Calculated properties

| compound | space group | case | method | volume per atom [A^3/atom] |
|---|---|---|---|---|
| orthorhombic SnH4 | Pban, orthorhombic | - | vdW-DF-cx | 17.3 |
| orthorhombic Sr2BiTaO6 | Pmm2, orthorhombic | - | WC | 16.6 |
| orthorhombic YScInN3 | Cmmm, orthorhombic | - | DFT (PBE) | 13.2 |
| tetragonal CrMnCuGa | P4mm, tetragonal | pressure: 12 GPa | CHGNet 0.3.0 (machine-learned potential) | 12.0 |